Simulation summary

| crystal | symmetry | theory | result |
|---|---|---|---|
| Ca8AlSn2 | Immm | DFT (r2SCAN) | unscreened plasma energy of free electrons 2.41 eV; least unscreened plasma energy over polarisations 1.58 eV; lowest plasmon 10.89 eV; sunlight absorbed by an opaque piece 51 %; daylight through a 10 nm film 27 %; width of hyperbolic range 0.00 eV |
| Gd1 Ni3 | No. 166 | DFT (r2SCAN) | unscreened plasma energy of free electrons 2.78 eV; least unscreened plasma energy over polarisations 2.55 eV; lowest plasmon 11.03 eV; plasmonic quality −ε1/ε2 at 633 nm 0.23; sunlight absorbed by an opaque piece 37 %; daylight through a 10 nm film 20 % |
| Ba3PdAg | Cmcm | DFT (r2SCAN) | unscreened plasma energy of free electrons 2.30 eV; least unscreened plasma energy over polarisations 1.84 eV; lowest plasmon 7.92 eV; plasmonic quality −ε1/ε2 at 633 nm 0.32; sunlight absorbed by an opaque piece 48 %; daylight through a 10 nm film 48 % |
| Ga1 Ir2 Ni1 | No. 123 | DFT (r2SCAN) | unscreened plasma energy of free electrons 3.80 eV; least unscreened plasma energy over polarisations 3.43 eV; lowest plasmon 20.77 eV; sunlight absorbed by an opaque piece 40 %; daylight through a 10 nm film 17 %; width of hyperbolic range 0.00 eV |
| Ag6 Ca12 In1 | No. 204 | DFT (r2SCAN) | unscreened plasma energy of free electrons 2.31 eV; lowest plasmon 9.31 eV; plasmonic quality −ε1/ε2 at 633 nm 0.86; sunlight absorbed by an opaque piece 33 %; daylight through a 10 nm film 44 %; mean interband ε2 from 800 to 2500 nm 38 |
| Ba2Ga4AlGe3 | P-4m2 | DFT (r2SCAN) | unscreened plasma energy of free electrons 4.68 eV; least unscreened plasma energy over polarisations 1.43 eV; lowest plasmon 12.39 eV; sunlight absorbed by an opaque piece 38 %; daylight through a 10 nm film 16 %; width of hyperbolic range 0.02 eV |
| Heusler HoAu₂In | - | DFT (r2SCAN) | unscreened plasma energy of free electrons 6.53 eV; lowest plasmon 12.44 eV; plasmonic quality −ε1/ε2 at 633 nm 1.7; sunlight absorbed by an opaque piece 27 %; daylight through a 10 nm film 36 %; mean interband ε2 from 800 to 2500 nm 40 |
| Hf2Zr2C3 | C2/m | DFT (r2SCAN) | unscreened plasma energy of free electrons 3.71 eV; least unscreened plasma energy over polarisations 2.73 eV; lowest plasmon 16.63 eV; sunlight absorbed by an opaque piece 53 %; daylight through a 10 nm film 34 %; width of hyperbolic range 0.00 eV |
| Au5 La1 Sc4 | No. 123 | DFT (r2SCAN) | unscreened plasma energy of free electrons 4.66 eV; least unscreened plasma energy over polarisations 2.31 eV; lowest plasmon 11.82 eV; plasmonic quality −ε1/ε2 at 633 nm 0.32; sunlight absorbed by an opaque piece 40 %; daylight through a 10 nm film 45 % |
| Ta1 Ti2 W6 | No. 12 | DFT (r2SCAN) | unscreened plasma energy of free electrons 4.68 eV; least unscreened plasma energy over polarisations 4.37 eV; lowest plasmon 10.36 eV; plasmonic quality −ε1/ε2 at 633 nm 0.07; sunlight absorbed by an opaque piece 36 %; daylight through a 10 nm film 19 % |
| Ca2 Cu1 Ga3 | No. 8 | DFT (r2SCAN) | unscreened plasma energy of free electrons 4.08 eV; least unscreened plasma energy over polarisations 3.29 eV; lowest plasmon 12.98 eV; sunlight absorbed by an opaque piece 43 %; daylight through a 10 nm film 19 %; width of hyperbolic range 0.00 eV |
| FePt4 | R-3m | DFT (r2SCAN) | unscreened plasma energy of free electrons 7.04 eV; least unscreened plasma energy over polarisations 4.91 eV; plasmonic quality −ε1/ε2 at 633 nm 0.81; sunlight absorbed by an opaque piece 25 %; daylight through a 10 nm film 19 %; width of hyperbolic range 0.00 eV |